Calculated properties

We ran harmonic transition-state theory on optB88-vdW//rev-vdW-DF2 on the surface reaction H2O(ads) + Br(ads) → HBr(ads) + OH(ads) on Mo(111) (remark: the same calculation in rev-vdW-DF2 missed its lab check on barriers; the saddle is mainly another motion than the bond's breaking) and found that its log10 of the forward rate constant in s⁻¹ (200 °C, per site at unit coverages) is -2.4, its log10 of the forward rate constant in s⁻¹ (300 °C, per site at unit coverages) is 0.1, its log10 of the forward rate constant in s⁻¹ (400 °C, per site at unit coverages) is 1.9 and its log10 of the backward rate constant in s⁻¹ (300 °C, per site at unit coverages) is 11.8. When the etch step (*Ge)(*GeH)2GeH + HF(g) → (*GeH)2GeHF + *GeH (HF breaking the Ge-Ge back bond) on hydrogen-terminated germanium (110) with one Ge-H bond per top-layer atom (1.36 nm² surface cell) is calculated with rev-vdW-DF2//r²SCAN+rVV10 (remark: r2SCAN+rVV10 missed its lab check on barriers), the activation barrier (from the adsorbed state) is 1.59 eV, the transition-state energy (relative to the separated reactants) is 1.46 eV and the reverse barrier is 1.28 eV. We ran r²SCAN on Mo incorporated on the Si sublattice (Mo_Si) in 4H-SiC (No. 186) (ground-state configuration in each charge state) (remark: its two charges lie on unlike sites or axes; not checked against measurements) and found that its transition level above valence band (+2/+1) is 0.27 eV, its pressure coefficient of the transition level's height above the valence band (+2/+1) is 4 meV/GPa and its pressure coefficient of the transition level's depth below the conduction band (+2/+1) is -2 meV/GPa. When the hydrolysis of the Ge-Ge bond in GeH(GeH3)F-GeH3 (a cluster model of germanium) in aqueous solution (neat H₂O, associative path, 3 added explicit H₂O) is calculated with PBE0-D3(BJ)/SMD//B3LYP-D4 (remark: this method missed its lab check; the change with temperature is unreliable; ωB97M-V's barriers for Ge and SiGe are far above those from measured etch rates), the log10 of the Eyring rate per bond in s⁻¹ (80 °C, in pure water) is -8.6 and the log10 of the Eyring rate per bond in s⁻¹ (160 °C, in pure water) is -6.1. We ran ωB97M-V/SMD//B3LYP-D4 on the first transition state in the aqueous cleavage of the Si-H bond of Si(OH)-H on an edge of a ten-atom cage cut from silicon and capped with H, as on a (100) face (a cluster model of silicon) by OH⁻ (3 further explicit waters, etchant at 1 mol/L, associative path; at this point: Si-O forms) and found that its Si-H Wiberg bond order (bond to the leaving group) is 0.83, its intrinsic atomic orbital charge on the central Si is 0.76 e, its intrinsic atomic orbital charge on the leaving H is -0.22 e and its Si-O Wiberg bond order (forming bond) is 0.15. We ran DD-PBE0 on HSE06 geometries on Si on Hf's site in HfSiO4 (I41/amd) (charge +2, spin 1, about C1 symmetry, nucleus: O with 1 Si at 1.67 Å and 1 Hf at 2.15 Å, 2.85 Å from the atom with the most spin) (remark: a lower, rearranged state exists) and found that its isotropic ¹⁷O hyperfine coupling a is -25.1 MHz, its axial ¹⁷O hyperfine coupling b (A∥ = a + 2b) is -59.0 MHz, its quadrupole coupling eQVzz/h of ¹⁷O is -12.9 MHz and its net spin on the atom (in its Voronoi cell) is 0.764 electrons. When the ZrB2(0001)/w-GaN(0001)/ZrB2(0001) junction in short circuit with B termination of both electrodes (8 cation planes in the film, lattice mismatch taken up by straining the AlB2-type ZrB2, sharp-interface monodomain model) is calculated with LDA on r²SCAN+rVV10 geometries (remark: the same calculation in r2SCAN+rVV10 missed its lab check; sensitive to the k-mesh; a band edge is near the Fermi level in r2SCAN+rVV10, so carriers may spill into the film; includes any change in the interface's bonding), the change in the electron barrier on polarization switching (pointing away from the electrode minus toward it) is -1.22 eV. When the reaction O2* → 2 O* on Ru(0001) precovered with 5.9 C2H5 per nm² (1.02 nm² cell) is calculated with harmonic transition-state theory on rev-vdW-DF2 (remark: this method missed its lab check on clean surfaces' barriers; any barrier to entering the layer is left out; no saddle was found on the path), the log10 of the reaction probability per collision from the gas (300 °C, if the layer doesn't block it) is 0.0. When a Zn atom (bonded to 4 O at 1.93 to 2.00 Å) in a-InGaZnO4 model prepared by cooling at 270 K/ps (melt-quench model no. 7, without defects) is calculated with LAK on r²SCAN geometries (remark: such values missed their lab check; a learned potential made the glass), the quadrupole coupling C_Q of ⁶⁷Zn is 12.3 MHz. We ran r²SCAN on an O atom (bonded to 3 In and 1 Zn; 3.82 Å from the defect) at interstitial H (charge -1; as a hydroxyl; nearest metals Zn at 2.4 Å, Zn at 2.5 Å, In at 2.7 Å, In at 2.7 Å and In at 3.5 Å) in amorphous indium-zinc oxide (5:1 In:Zn) (remark: such values missed their lab check; a learned potential made the glass; it may ionize in a larger cell; metals trap two of the electrons, and in HSE06 such forms are almost never as stable as charge +1; includes a lasting rearrangement of the glass) and found that its quadrupole coupling C_Q of ¹⁷O is 3.01 MHz and its field-gradient asymmetry η is 0.41. We ran r²SCAN+rVV10 on H2S at the mono-F-terminated Si(111) surface, one F per topmost Si (adsorbed without dissociation, 0.87/nm²) (remark: not checked against measurements; an idealized termination) and found that its adsorption energy (negative if bound) is -0.18 eV. When the aqueous half-reaction [MoOF3(OH)(H2O)] + H⁺ + e⁻ ⇌ [MoOF3(H2O)2] is calculated with PBE0-D3(BJ)/SMD//B3LYP-D4 with no outer waters (remark: the same calculation in ωB97M-V/SMD missed its lab check; the method's mean absolute error on like measurements is 0.38 V), the standard reduction potential vs SHE is 0.64 V. When the reaction CH3CH(CH3)N* + O* → CH3C(CH3)N* + OH* on Ni(111) is calculated with harmonic transition-state theory on optB88-vdW//rev-vdW-DF2 (remark: the same calculation in rev-vdW-DF2 missed its lab check on barriers), the log10 of the forward rate constant in s⁻¹ (200 °C, per site at unit coverages) is 1.2, the log10 of the forward rate constant in s⁻¹ (300 °C, per site at unit coverages) is 3.3, the log10 of the forward rate constant in s⁻¹ (400 °C, per site at unit coverages) is 4.8 and the log10 of the backward rate constant in s⁻¹ (300 °C, per site at unit coverages) is 3.6. We ran RPBE on r²SCAN geometries on the recoil ejection of Cl from the surface of tungsten (110) (clean starting surface, added chlorine coverage 7.1 nm⁻²) (chlorine at the very top of the slab, attached through 3 Cl–W bonds, recoiling perpendicularly outward, 0 K, 0.85 nm² cell) (remark: the same calculation in r2SCAN missed its lab check on differences between elements' cohesive energies) and found that its frozen-atom removal energy (to take neutral Cl far away with every atom frozen) is 3.48 eV. We ran RPBE//rev-vdW-DF2 on the reaction Al(EtCp)(CH3)* → Al(CH3)* + (EtCp)* on Al/Co-terminated CoAl(110) (remark: this method puts whole depositions too far uphill) and found that its reaction energy (each species adsorbed separately) is -0.37 eV. When Ca incorporated on the Ga sublattice (Ca_Ga) in wurtzite GaN (No. 186) (defect charge -1, concentration 1e20 cm⁻³, carrier-phonon scattering not included) is calculated with HSE06 (partly with r²SCAN force constants) + T-matrix and Boltzmann transport (remark: the same calculation in r2SCAN missed its lab check on dopants that give free carriers), the mean phonon-defect scattering rate from the mass change alone (1 THz) is 0.0077 ns⁻¹, the mean phonon-defect scattering rate from the mass change alone (1.5 THz) is 0.039 ns⁻¹, the mean phonon-defect scattering rate from the mass change alone (2 THz) is 0.12 ns⁻¹, the mean phonon-defect scattering rate from the mass change alone (3 THz) is 0.66 ns⁻¹, the mean phonon-defect scattering rate from the mass change alone (4 THz) is 2.6 ns⁻¹ and the mean phonon-defect scattering rate from the mass change alone (6 THz) is 22 ns⁻¹. We ran PBE0-D3(BJ)/SMD//B3LYP-D4 on the aqueous cleavage of the Si-F bond of Si(OSiH3)2(OH)-F (a cluster model of fluorinated SiO2) by acid hydrolysis with H3O⁺ (with 3 extra explicit water molecules and 1 M etchant, via an associative route) (remark: this method missed its lab check; probably too high, as the hydronium must stay beside the bond) and found that its Gibbs energy barrier at 25 °C (largest rise from the reactants or any minimum reached first) is 94.7 kJ/mol and its log10 of the Eyring rate per bond in s⁻¹ (25 °C, 1 mol/L of etchant) is -3.8. When interstitial Cl diffusion in titanium nitride (TiN) (No. 225) (at rest Cl takes a site of N and pushes that atom out, under 1 bar of Cl2, as if the solution stayed dilute and no compound formed) is calculated with r²SCAN+rVV10 + harmonic transition-state theory on rescaled r²SCAN geometries and vibrations (remark: not checked against measurements; the small cell strains the interstitial, raising its energy; the small cell strains the saddle, raising its energy), the log10 of the permeability in atoms/(m s) (100 °C) is -134.1, the log10 of the permeability in atoms/(m s) (400 °C) is -66.5 and the log10 of the permeability in atoms/(m s) (800 °C) is -35.2. We ran PBE0-D3(BJ)/SMD//B3LYP-D4 on acid hydrolysis of the Si–O bond in the SiO2 cluster model Si(OSiH3)(OH)2-OSiH3 by aqueous H3O⁺ (with 3 extra explicit water molecules and 1 M etchant, via an associative route) (remark: this method missed its lab check; probably too high, as the hydronium must stay beside the bond) and found that its Gibbs energy of the product complex relative to the separated reactants (25 °C) is 47.0 kJ/mol. When CaTiO3 perovskite (2 Ga_Ti + 1 O vacancy per 8 f.u.) (lowest-energy ordering sampled, stress-free Pm structure, pseudocubic axes labeled so that a ≤ b ≤ c) is calculated with r²SCAN+rVV10 (remark: not checked against measurements; includes local shifts around the defects), the mean polar displacement of Ti along a is 0.030 Å, the mean polar displacement of Ti along b is 0.009 Å and the mean polar displacement of Ti along c is 0.000 Å. We ran rev-vdW-DF2 on Ru(cyclo[C(CHCH3)CHCHCHCH]) adsorbed on Al-terminated RuAl(100) precovered with 7.4 Al per nm² (1.07 nm² cell) and found that its net Bader charge on the adsorbate is -3.12 e, its work function change on adsorption is -0.49 eV and its highest harmonic wavenumber of the adsorbate is 3154 cm-1. When a C atom (in C6H18N3Sn; bonded to 3 H and N; C-N 1.47 Å) of the adsorbed product of the step O-H* + Sn(NMe2)4 → O-Sn(NMe2)3* + HNMe2 on hydroxylated monoclinic HfO2(001), with 7.6 bridging OH per nm² (coverage 0.95 per nm²) is calculated with PBEsol ΔSCF on r²SCAN+rVV10 geometries (remark: its lab check passed, but had no case like this; the product may have lower forms), the core-level C 1s binding energy (from the vacuum level of the adsorbate-free surface, calibrated to one measured line) is 290.46 eV. When Ni(CH3N(CH3)CHCH(CH3)O)(dmap) adsorbed on Si-terminated NiSi2(111) (dmap: 1-dimethylamino-2-propoxide) is calculated with rev-vdW-DF2 (remark: this method missed its lab check), the formation energy (against Ni(s), CH4(g), H2O(g), NH3(g) and H2(g)) is 7.06 eV. When interstitial H (charge 0; as H on metal; nearest metals Zn at 1.8 Å, Zn at 1.9 Å, Zn at 2.9 Å, Zn at 2.9 Å and Ga at 3.2 Å) in amorphous In-Ga-Zn oxide (In:Ga:Zn = 1:1:4) is calculated with r²SCAN (remark: not checked against measurements; a learned potential made the glass; this form is never the stable one in HSE06), the standard deviation of the whole ESR pattern from In, Ga and H hyperfine splittings is 14.5 mT, the standard deviation of the whole ESR pattern from In, Ga and H hyperfine splittings (without the nucleus that adds most) is 1.3 mT and the participation ratio of the spin (as a share of a cell of about 160 atoms) is 0.032.